DFT results

1. TlICl2 (space group P63/mmc): r²SCAN+rVV10 nearest neighbours (I–Cl) 2.57 Å, nearest neighbours (Tl–Cl) 3.18 Å
2. sodium manganese selenide (Na2Mn2Se3) (space group C2/c): r2SCAN meta-GGA nearest neighbours (Mn–Se) 2.48 Å, nearest neighbours (Na–Se) 2.85 Å
3. Bi2AuSe2 (space group P21/m): r²SCAN+rVV10 nearest neighbours (Bi–Au) 2.78 Å, nearest neighbours (Bi–Se) 2.83 Å
4. calcium palladium silicide (CaPdSi2) (space group Immm): r2SCAN meta-GGA nearest neighbours (Si–Si) 2.28 Å, nearest neighbours (Pd–Si) 2.43 Å, nearest neighbours (Ca–Si) 2.96 Å
5. RbPbIO6 (space group P6322): r2SCAN meta-GGA nearest neighbours (I–O) 1.90 Å, nearest neighbours (Pb–O) 2.18 Å, nearest neighbours (Rb–O) 2.90 Å
6. intermetallic HfAuZn11 (space group C2/m): r2SCAN meta-GGA nearest neighbours (Zn–Zn) 2.49 Å, nearest neighbours (Au–Zn) 2.58 Å, nearest neighbours (Hf–Zn) 3.05 Å
7. yttrium ruthenium germanide (Y2RuGe) (space group P21/m): r2SCAN meta-GGA nearest neighbours (Ru–Ge) 2.54 Å, nearest neighbours (Y–Ru) 2.82 Å
8. intermetallic VNi14Rh (space group Amm2): r2SCAN meta-GGA nearest neighbours (Ni–Ni) 2.45 Å, nearest neighbours (V–Rh) 2.48 Å
9. intermetallic Cr3Co13 (space group Amm2): r2SCAN meta-GGA nearest neighbours (Co–Co) 2.43 Å, nearest neighbours (Cr–Cr) 2.45 Å
10. Sc4HfP5 (space group Immm): r2SCAN meta-GGA nearest neighbours (Hf–P) 2.63 Å, nearest neighbours (Sc–P) 2.64 Å
11. potassium scandium niobium oxide (K3ScNb2O8) (space group P-3m1): r2SCAN meta-GGA nearest neighbours (Nb–O) 1.79 Å, nearest neighbours (Sc–O) 2.12 Å, nearest neighbours (K–O) 2.49 Å
12. intermetallic IrPt2 (space group I4/mmm): r2SCAN meta-GGA nearest neighbours (Ir–Pt) 2.73 Å
13. actinium magnesium rhodium oxide (Ac2MgRhO6) (space group P21/c): r2SCAN meta-GGA nearest neighbours (Rh–O) 1.97 Å, nearest neighbours (Mg–O) 2.03 Å, nearest neighbours (Ac–O) 2.56 Å
14. Cs2NiPuO6 (space group P-3m1): r²SCAN+U nearest neighbours (Pu–O) 1.97 Å, nearest neighbours (Ni–O) 2.06 Å, nearest neighbours (Cs–O) 3.24 Å
15. intermetallic NbPd6Ga (space group P4/mmm): r2SCAN meta-GGA nearest neighbours (Nb–Pd) 2.75 Å, nearest neighbours (Pd–Pd) 2.75 Å, nearest neighbours (Pd–Ga) 2.77 Å
16. lithium nickel cobalt oxide (Li3Ni2CoO6) (space group C2/m): r²SCAN+U nearest neighbours (Ni–O) 1.90 Å, nearest neighbours (Co–O) 1.91 Å, nearest neighbours (Li–O) 1.99 Å
17. Sc4NiRh2Pt (space group R-3m): r2SCAN meta-GGA nearest neighbours (Sc–Rh) 2.73 Å, nearest neighbours (Sc–Ni) 2.74 Å, nearest neighbours (Sc–Pt) 2.80 Å
18. Heusler Ni2NbGa (space group Fm-3m): r2SCAN meta-GGA nearest neighbours (Ni–Ga) 2.57 Å, nearest neighbours (Ni–Nb) 2.57 Å
19. Tl2SrCr2O8 (space group R-3m): r2SCAN meta-GGA nearest neighbours (Cr–O) 1.63 Å, nearest neighbours (Sr–O) 2.59 Å, nearest neighbours (Tl–O) 2.66 Å
20. scandium molybdenum boride (ScMoB2) (space group Pmc21): r2SCAN meta-GGA nearest neighbours (B–B) 1.81 Å, nearest neighbours (Mo–B) 2.29 Å, nearest neighbours (Sc–B) 2.45 Å
21. intermetallic Pt5ZnBi (space group P4/mmm): r2SCAN meta-GGA nearest neighbours (Pt–Pt) 2.75 Å, nearest neighbours (Pt–Zn) 2.75 Å, nearest neighbours (Pt–Bi) 2.82 Å
22. strontium nickel nitride (SrNiN3) (space group C2/m): r2SCAN meta-GGA nearest neighbours (N–N) 1.15 Å, nearest neighbours (Ni–N) 1.68 Å, nearest neighbours (Sr–N) 2.50 Å
23. intermetallic BaYAu (space group P4/nmm): r2SCAN meta-GGA nearest neighbours (Y–Au) 2.93 Å, nearest neighbours (Ba–Au) 3.32 Å
24. strontium platinum copper antimonide (SrPtCuSb2) (space group P4/nmm): r2SCAN meta-GGA nearest neighbours (Pt–Sb) 2.66 Å, nearest neighbours (Cu–Sb) 2.69 Å, nearest neighbours (Sr–Sb) 3.49 Å
25. C16H13BrN4O4S (space group P-1): r²SCAN+rVV10 nearest neighbours (C–H) 1.08 Å, nearest neighbours (O–N) 1.23 Å, nearest neighbours (C–N) 1.29 Å, nearest neighbours (C–C) 1.38 Å, nearest neighbours (O–S) 1.44 Å, nearest neighbours (C–Br) 1.90 Å
26. C6H22BiCl6N3O (space group P-1): r²SCAN+rVV10 nearest neighbours (H–O) 0.97 Å, nearest neighbours (N–H) 1.02 Å, nearest neighbours (H–C) 1.09 Å, nearest neighbours (H–Cl) 2.17 Å, nearest neighbours (Bi–Cl) 2.71 Å
27. LaRh2Ga (space group Pmmn): r2SCAN meta-GGA nearest neighbours (Rh–Ga) 2.52 Å, nearest neighbours (La–Rh) 2.96 Å
28. VTeS2 (space group P2/m): r²SCAN+rVV10 nearest neighbours (V–S) 2.34 Å, nearest neighbours (Te–Te) 2.81 Å
29. intermetallic La4Pt5Au2 (space group P2/m): r2SCAN meta-GGA nearest neighbours (Pt–Au) 2.73 Å, nearest neighbours (Pt–Pt) 2.74 Å, nearest neighbours (La–Pt) 2.93 Å
30. Ca2TiO4 (space group Fddd): r2SCAN meta-GGA nearest neighbours (Ti–O) 1.82 Å, nearest neighbours (Ca–O) 2.30 Å
31. lanthanum yttrium molybdenum carbide (LaYMo2C3) (space group Cm): r2SCAN meta-GGA nearest neighbours (Mo–C) 2.02 Å, nearest neighbours (Y–C) 2.56 Å, nearest neighbours (La–C) 2.58 Å
32. Pd5Sb (space group C2/m): r2SCAN meta-GGA nearest neighbours (Pd–Sb) 2.60 Å